Computed values

Compound	System	Method	Remark	Energy of the segregated solute minus that of the solute on a substitutional site in bulk Ru [eV]
Cu at the (11-21)[1-100] symmetric tilt grain boundary in hcp Ru	substituting for Ru 0.7 Å from the boundary plane, one solute atom per 0.84 nm²	r2SCAN meta-GGA	this method missed its lab check	-0.54